{"formula": "Al8Ga22In6N36:Hg", "xc": "HSE06 configuration-coordinate curves (equal parabolas), with PBE+U band edges corrected to HSE06", "hole capture barrier height [eV]": 0.433}
{"formula": "Sr2Sb", "sg": "I4/mmm", "case": "(110)-oriented surface", "xc": "RPBE", "ΔE_ads of undissociated NH3 at the RPBE level [eV]": -0.69}
{"formula": "H2N-Si-O-Si(O)(O)-CH3 dimer structure at a strain of +1.5%", "xc": "r2SCAN ΔSCF with a full core hole", "Si 2p core-level shift of the left atom [eV]": 1.46, "right-atom Si 2p core level shift [eV]": 3.02}
{"formula": "InSe doped to 10^18.31 cm⁻³ with cadmium and grown at 620 °C with the anion chemical potential a fraction 1 of the way from the anion-poor to the anion-rich limit", "xc": "VASP (PBEsol)", "decimal logarithm of the hole number density per cubic centimetre": 17.79, "log10(compensating charge concentration [cm^-3])": 18.14, "dopant chemical potential relative to saturation [eV]": 0.145}
{"formula": "LiMgHf2Al2", "sg": "P-4m2", "case": "(110) surface", "xc": "DFT (PBE)", "electron work function [eV]": 3.59}
{"formula": "Y6Ag4Hg3O14", "sg": "P63/m", "xc": "r2SCAN meta-GGA", "net magnetization [μB per atom]": 0.00}
{"formula": "AcPd2Pb", "sg": "Pmma", "xc": "r2SCAN+rVV10", "volumetric mass density [g/cm3]": 11.18, "formation energy with respect to competing phases [meV/atom]": -59, "cohesive energy [eV atom⁻¹]": 4.72, "total density of states (TDOS) at EF [per eV per atom]": 0.40}
{"formula": "Si: silicon with 1 As and 1 B added, and 1 Si removed, in charge state +1, structure cd6ed4", "xc": "Our DFT code (PBEsol)", "energy relative to the starting structure [eV]": -0.37}